Simulation summary

Compound  Space group  Case  Functional  Remark  Result
tetragonal SrTiO3  I4/mcm  Rh on Ti's site, net spin 3 μB at charge +2 and 2 μB at charge +1  r2SCAN + one-dimensional multiphonon theory with HSE06 coupling  the carrier changes its orbital on the way; depends on the cell's size; may include a distortion of the host itself; such values missed their lab check badly, and real capture can be far faster  direct multiphonon capture cross-section at 300 K (hole capture at charge +1) 3.5e-16 cm²
Mo((CH3)3CN)2Cl2* -> Mo(CH3C(CH2)(CH3)N)((CH3)3CN)Cl2* + H* on Mo(110) with 11.4×10¹⁴ O cm⁻² preadsorbed  -  slab cell with a surface area of 1.75 nm²  rev-vdW-DF2  this method missed its lab check on clean surfaces' barriers; the layer rearranges into a higher form than its reference, and a lower one may exist; it may split as it lands; the layer has a lower arrangement that the search missed; the barrier may be too high, as the path starts above the reactants' lowest state  activation barrier from the adsorbed reactant 1.60 eV
α-cristobalite SiO2(101) surface with 4.9 single silanol groups/nm²  -  reaction O-InMe2* + MeOH → O-InMe(OMe)* + CH4 (co-reactant's ligand exchange; following O-H* + InMe3 → O-InMe2* + CH4; the grafted In is bonded to one O and one OH of the surface), A_cell = 1.63 nm²  r2SCAN+rVV10  -  highest occupied level of the slab (before the step, relative to vacuum) -6.59 eV; lowest unoccupied level of the slab (before the step, relative to vacuum) -1.40 eV; change in the cell's outward dipole (at the transition state, from the surface before the step) 0.22 e Å
Si2Ti  Cmcm  Nb diffusing by the vacancy mechanism, replacing titanium, paired with a titanium vacancy, with a < c < b  RPBE on r2SCAN geometries  not checked against measurements  solute-vacancy binding energy (positive if they attract) 0.13 eV
clean m-ZrO2(-111)  -  C atom (bonded to H and 3 F) of intact adsorbed CHF3, adsorbed at a surface density of 0.75 × 10¹⁴ per cm²  PBEsol ΔSCF on r2SCAN+rVV10 geometries  not checked against measurements; less sure, as electrons probably drifted into a level that the hole pulls down  core-level C 1s binding-energy shift (relative to C bonded to H and 3 F in gaseous CHF3) -1.30 eV
anatase TiO2  I41/amd  Ca migration by the interstitial mechanism, path: the lowest for long-range travel, charge +2  hybrid DFT (HSE06)  not checked against measurements  migration barrier 0.77 eV
amorphous Ga-Zn oxide (Ga:Zn = 5:1)  -  O atom (bonded to 3 Ga; 3.39 Å from the defect) at interstitial H (charge -1; as a hydroxyl; nearest metals Zn at 2.5 Å, Ga at 2.5 Å, Ga at 2.5 Å, Ga at 2.6 Å and Ga at 2.8 Å)  DFT (r2SCAN)  not checked against measurements; a learned potential made the glass; metals trap two of the electrons; includes a lasting rearrangement of the glass; without the cell's charged background, about 0.2 eV higher per unit of positive charge; with the core hole its sign may differ  initial-state O 1s binding-energy shift (relative to its element's mean in the defect-free film) -0.04 eV; initial-state O 1s binding-energy shift (relative to the same atom without the defect) -0.08 eV
InMe3 adsorbed on fluorinated rutile GeO2(110), with 5.6 terminal F and 5.6 bridging F per nm²  -  molecular adsorbate, areal density 0.93 nm⁻²  r2SCAN+rVV10  not checked against measurements; partly dissociated, with a bond stretched by over 18%; the gap nearly closes, so it's sensitive to the cell and method; depends on the slab's thickness; at best metastable, as a reacted form is lower in r2SCAN+rVV10  adsorption energy (negative if bound) -0.84 eV